First-principles data

Compound & Symmetry & System & Method & Result \\
\hline
β-cristobalite SiO2 & I-42d & Pd substituting for Si, 1 in 16 & PBEsol+SOC & total spin moment per cell 1.985 Bohr magnetons; maximum spin magnetic moment on a single atom 0.869 Bohr magnetons; magnitude of the largest atomic orbital magnetic moment 0.019 Bohr magnetons \\
orthorhombic Ag5Cu & Amm2 & Pt dopant on a Cu site, 1 out of 6 & PBEsol & substitution energy -0.42 eV \\